Calculated properties

| crystal | symmetry | system | functional | remark | formation energy [eV/atom] |
|---|---|---|---|---|---|
| orthorhombic nickel palladium silicide Ni$_{2}$Pd$_{2}$Si | #65 | 3 + 3 superlattice | PET-OMat-S (machine-learned potential) | - | -0.30 |
| cubic Ca-Mg-Cd compound Ca$_{4}$Mg$_{3}$Cd | #229 | - | r2SCAN meta-GGA | - | -0.15 |
| ZrSe | Cmcm | - | DFT (PBEsol) | - | -1.43 |
| Ca2MgH6 | P-3m1 | - | rSCAN | doubtful: it includes the strain energy of another functional's geometry | -0.50 |
| Ti$_{2}$PSe$_{2}$ | - | isolated sheet | r2SCAN+D3(BJ) | - | -1.24 |
| hexagonal barium gold silicide BaAuSi | #187 | - | WC | - | -0.61 |
| orthorhombic Fe-Co-Ni-Pt compound FeCo$_{2}$Ni$_{2}$Pt | #38 | 1 + 1 superlattice | GAM | doubtful: it includes the strain energy of another functional's geometry | -0.05 |
| tetragonal Li$_{2}$RuIrNi$_{2}$Ga$_{2}$ | #115 | 2 + 2 superlattice | DFT (PBEsol) | - | -0.25 |
| tetragonal uranium copper nickel phosphide U$_{2}$CuNiP$_{4}$ | #115 | 1 + 1 superlattice | DFT (PBEsol) | - | -0.74 |
| BaSrCu2Si4 | C2/m | 2 + 2 superlattice | HSE06 hybrid DFT | - | -0.28 |
| orthorhombic Fe-Ni-Pd compound Fe$_{2}$Ni$_{5}$Pd$_{5}$ | #47 | 1 + 1 superlattice | r2SCAN meta-GGA | - | -0.07 |
| tetragonal Hf-Pd-Cu compound HfPd$_{2}$Cu | #123 | - | HSE06 hybrid DFT | doubtful: it includes the strain energy of another functional's geometry | -0.58 |
| trigonal Hg$_{4}$SeTe$_{3}$ | #156 | - | r2SCAN meta-GGA | - | -0.19 |
| trigonal tantalum niobium sulfide TaNbS$_{4}$ | #156 | 4 + 4 superlattice | rVV10 | - | -1.16 |
| tetragonal rubidium strontium calcium arsenide Rb$_{2}$SrCaAs$_{2}$ | #115 | - | r2SCAN meta-GGA | - | -1.00 |
| tetragonal V-Mn-Cr-Al compound V$_{4}$MnCrAl$_{2}$ | #115 | 1 + 1 superlattice | SCAN | doubtful: it includes the strain energy of another functional's geometry | -0.15 |
| tetragonal gold gallium sulfide AuGaS$_{2}$ | #122 | - | r2SCAN meta-GGA | - | -0.45 |
| orthorhombic cesium barium strontium antimonide Cs$_{2}$BaSrSb$_{2}$ | #49 | 1 + 1 superlattice | DFT-LDA | doubtful: it includes the strain energy of another functional's geometry | -0.90 |
| tetragonal Cr-Ni compound CrNi$_{3}$ | #123 | - | PET-OMat-S (machine-learned potential) | - | 0.02 |
| cubic Pt-Ag compound PtAg$_{3}$ | #221 | - | HSE06 hybrid DFT | - | -0.02 |
| SrLi2O2 | I41/amd | - | HSE06 hybrid DFT | - | -2.09 |
| trigonal Ga$_{2}$B$_{2}$P$_{3}$Sb | #156 | - | RPA@r2SCAN | - | -0.05 |
| monoclinic palladium nickel platinum silicide Pd$_{2}$NiPtSi$_{2}$ | #11 | 4 + 4 superlattice | HSE06 hybrid DFT | - | -0.79 |
| WIr2Pt2 | P4/m | 1 + 1 superlattice | r2SCAN meta-GGA | - | -0.15 |
| hexagonal Hf$_{2}$Zr$_{2}$C$_{2}$SeS | #187 | 1 + 1 superlattice | r2SCAN meta-GGA | - | -1.47 |
| CuAl2-type AgIn$_{2}$ | - | - | DFT-LDA | doubtful: it includes the strain energy of another functional's geometry | -0.04 |
| LaPdGe2 | Cmcm | - | MACE-MPA-0 (machine-learned potential) | - | -0.85 |
| monoclinic cobalt zinc tin germanide Co$_{2}$Zn$_{2}$SnGe | #8 | 2 + 2 superlattice | rMS-RPBEl | doubtful: it includes the strain energy of another functional's geometry | -0.05 |
| tetragonal calcium yttrium sulfide CaYS$_{2}$ | #123 | - | rMS-RPBEl | doubtful: it includes the strain energy of another functional's geometry | -2.01 |
| monoclinic Sc$_{2}$Hf$_{4}$AsP | #12 | 2 + 2 superlattice | SevenNet-l3i5 (machine-learned potential) | - | -0.73 |
| rhombohedral Lu$_{2}$NAs | #166 | - | OFR2 | doubtful: it includes the strain energy of another functional's geometry | -1.60 |
| monoclinic NaLiLaBiSe$_{4}$ | #6 | 2 + 2 superlattice | r2SCAN meta-GGA | - | -1.42 |